Simulation summary

- amorphous Al0.4O0.6, Ir_Al center, site average: hybrid DFT (HSE06) (remark: this method failed its lab check; a learned potential made the glass) charge-state transition level (+1/+2) referenced to the VBM 0.75 eV, charge-state transition level (+1/+2) under the CBM 4.71 eV, charge-state transition level (0/+1) referenced to the VBM 2.04 eV, donor ionization energy (0/+1) 3.42 eV, acceptor ionization energy (-1/0) 3.66 eV, charge-state transition level (-1/0) under the CBM 1.81 eV
- amorphous TiO2, Rh on Ti's site, mean over sites: hybrid DFT (HSE06) (remark: this method failed its lab check; a learned potential made the glass) charge-state transition level (0/+1) referenced to the VBM 1.47 eV, donor ionization energy (0/+1) 2.77 eV, acceptor ionization energy (-1/0) 1.97 eV, charge-state transition level (-1/0) under the CBM 2.27 eV, charge-state transition level (-2/-1) referenced to the VBM 3.14 eV, charge-state transition level (-2/-1) under the CBM 1.10 eV
- amorphous Hf0.1667Si0.1667O0.6667, K_i center, site average: hybrid DFT (HSE06) (remark: this method failed its lab check; a learned potential made the glass; the carrier often lies away from the defect) charge-state transition level (0/+1) referenced to the VBM 5.13 eV, donor ionization energy (0/+1) 0.81 eV
- amorphous In0.1429Ga0.1429Zn0.1429O0.5714, V_O center, site average: hybrid DFT (HSE06) (remark: this method failed its lab check; a learned potential made the glass; only 4 of 12 sites gave a value) charge-state transition level (+1/+2) referenced to the VBM 3.15 eV, charge-state transition level (+1/+2) under the CBM -0.41 eV, charge-state transition level (0/+1) referenced to the VBM 2.36 eV, donor ionization energy (0/+1) 0.38 eV
- amorphous Si–N (42.9 at.% Si and 57.1 at.% N), P_Si center, site average: hybrid DFT (HSE06) (remark: this method failed its lab check in oxides; a learned potential made the glass; the carrier often lies away from the defect) charge-state transition level (0/+1) referenced to the VBM 2.70 eV, donor ionization energy (0/+1) 1.50 eV
- amorphous SiO2, interstitial Na, mean over sites: hybrid DFT (HSE06) (remark: this method failed its lab check; a learned potential made the glass; HSE06 spreads holes too much in silica) charge-state transition level (0/+1) referenced to the VBM 6.78 eV, donor ionization energy (0/+1) 0.71 eV
- amorphous Al0.25Hf0.125O0.625, W_Hf center, site average: DFT (r2SCAN) (remark: the same calculation in HSE06 failed its lab check; a learned potential made the glass) charge-state transition level (+1/+2) referenced to the VBM 1.93 eV, charge-state transition level (0/+1) referenced to the VBM 2.78 eV, acceptor ionization energy (-1/0) 3.82 eV